Simulation summary

At the LAK + Landauer transport level, the C54 TiSi2(001) / 4 atomic planes of bcc Mo(110) / C54 TiSi2(001) junction (bottom → top, 4:11:4 in-plane cells, strain ε_max = 2.6%, twist between close-packed rows θ12 = 13° and θ23 = 13°, a < b < c) (remark: the same calculation in r2SCAN missed its lab check on sharp joins of pure metals; an idealized interface) shows an areal resistance of 2.62 fΩ m², an average probability of electron reflection of 58.4 % and an area-normalized Landauer conductance of 0.2225 ×10¹⁵ S/m².
At the LAK + Landauer transport level, the CSL Σ=3 asymmetric tilt boundary in fcc Al, with (77-5) of one grain facing (-1 -1 11) of the other and a common [1-10] tilt axis (remark: the same calculation in r2SCAN missed its lab check) shows an areal resistance of 0.239 fΩ m², a mean probability of electron backscattering into the (77-5) grain for incidence from that grain of 23.3 %, a mean probability of electron backscattering into the (-1 -1 11) grain for incidence from that grain of 26.8 % and an area-normalized Landauer conductance of 1.048 ×10¹⁵ S/m².
According to r2SCAN + Landauer transport, the Σ13 (31-40)[0001] symmetric tilt grain boundary in hcp Ti (remark: this method missed its lab check; a lower structure may exist) has an areal resistance of 3.08 fΩ m², an average probability of electron reflection of 64.9 % and an area-normalized Landauer conductance of 0.2111 ×10¹⁵ S/m².
According to r2SCAN + Landauer transport, the Si-terminated fluorite NiSi2(111) / 7 atomic planes of N-terminated rock-salt TaN(111) / Si-terminated fluorite NiSi2(111) junction (listed from the bottom up, matched at 3:4:3 surface cells, strained by up to 3%, each crystal's close-packed rows turned from the last one's by 30° then 30°, the two leads aligned) (remark: this method missed its lab check on sharp joins of pure metals; an idealized interface) has an areal resistance of 7.37 fΩ m², an average probability of electron reflection of 83.4 % and an area-normalized Landauer conductance of 0.1131 ×10¹⁵ S/m².